[LAK] interstitial fluorine in an a-ZrO2 stack contacted on both sides by TiN(001) electrodes, with an O excess of 5.2 nm⁻², d = 2.4 Å from the electrode's outermost plane, interface 1, 8.6×10¹³ cm^-2 (remark: one site in one model; only metastable here): electron transfer to the electrode from the defect (QTAIM/Bader), number of electrons = -0.43, Bader partial charge of F = -0.75 e
[DFT-HSE06] La_Ta substitution in the TiN(001)/amorphous Ta2O5/TiN(001) sandwich containing 5.2 extra O per nm², d = 2.9 Å from the electrode's outermost plane, interface 1, 1 N + 6 O coordination, 8.6×10¹³ cm^-2 (remark: one site in one model): electron transfer to the electrode from the defect (QTAIM/Bader), number of electrons = -0.54, Bader partial charge of La = 2.24 e
[DFT-r2SCAN] H interstitial in an electrode/dielectric/electrode stack of (010)-oriented monoclinic HfO2 between Mo(110), sheet concentration of 9.4×10¹³ cm⁻² in monoclinic-phase HfO2, located 3.5 Å from the electrode's outer atomic plane at interface 1 (remark: one site in one model; the defect moves or rebonds away from this site): electron transfer to the electrode from the defect (QTAIM/Bader), number of electrons = -0.76, Bader partial charge of H = -0.65 e, minimum bond length at the H atom (H–Hf bond) = 2.150 Å